DFT results

Task: estimate the DFT (r2SCAN) result for Y5Si2Se2 [Cmce, No. 64].
Answer: ρλ product along the least favorable axis 38.4 ×10⁻¹⁶ Ω m² and current spin polarization 1 %

Task: estimate the DFT (r2SCAN) result for La2Rh3PdGe4 [P-4m2].
Answer: ρλ product along the least favorable axis 36.5 ×10⁻¹⁶ Ω m²

Task: estimate the DFT (r2SCAN) result for La3Rh7P2 [Cmmm, No. 65].
Answer: ρλ product along the least favorable axis 27.1 ×10⁻¹⁶ Ω m²

Task: estimate the DFT (r2SCAN) result for Pr2Rh3Ge [R-3m].
Answer: ρλ product along the least favorable axis 16.8 ×10⁻¹⁶ Ω m²

Task: estimate the DFT (r2SCAN) result for SrCa3Ir [C2/m, No. 12].
Answer: ρλ product along the least favorable axis 36.1 ×10⁻¹⁶ Ω m²

Task: estimate the DFT (r2SCAN) result for Ca3PdAl3 [C2/m, No. 12].
Answer: ρλ product along the least favorable axis 42.1 ×10⁻¹⁶ Ω m²

Task: estimate the DFT (r2SCAN) result for Y3Cu [P4/mmm, No. 123].
Answer: ρλ product along the least favorable axis 76.2 ×10⁻¹⁶ Ω m²

Q: What does DFT (r2SCAN) give for Au2Zn [Immm]?
A: The ρλ product along the least favorable axis is 9.51 ×10⁻¹⁶ Ω m².

Q: What does DFT (r2SCAN) give for Ta5MnRu6 [Immm, No. 71]?
A: The ρλ product along the least favorable axis is 15.7 ×10⁻¹⁶ Ω m² and the current spin polarization is -18 %.

Task: estimate the DFT (r2SCAN) result for Y5Zn2Te [I4/mcm, No. 140].
Answer: ρλ product along the least favorable axis 51.3 ×10⁻¹⁶ Ω m² and current spin polarization 14 %

Task: estimate the DFT (r2SCAN) result for La5Pt2As [I4/mcm, No. 140].
Answer: ρλ product along the least favorable axis 60.8 ×10⁻¹⁶ Ω m²

Q: What does DFT (r2SCAN) give for Ra3Np2N6 [I4/mmm]?
A: The ρλ product along the least favorable axis is 449 ×10⁻¹⁶ Ω m².

Task: estimate the r2SCAN+rVV10 result for Mg2In5Bi5 [C2/m].
Answer: ρλ product along the least favorable axis 48.0 ×10⁻¹⁶ Ω m²

Q: What does DFT (r2SCAN) give for Ti5ZnIn2 [I4/mmm]?
A: The ρλ product along the least favorable axis is 39.8 ×10⁻¹⁶ Ω m².

Task: estimate the DFT (r2SCAN) result for La3Rh2B2N3 [I4/mmm, No. 139].
Answer: ρλ product along the least favorable axis 40.6 ×10⁻¹⁶ Ω m²

Q: What does DFT (r2SCAN) give for Bi2AuO5 [P4/ncc]?
A: The ρλ product along the least favorable axis is 171 ×10⁻¹⁶ Ω m².